O vacancy with added F near the interface of amorphous Al2O3 on β-Ga2O3(-201), 1.1 Å into the amorphous Al2O3 from interface 1 by DFT (r2SCAN) (remark: one site in one model; shallow levels aren't counted) -> stable charge across the gap of β-Ga2O3 1 e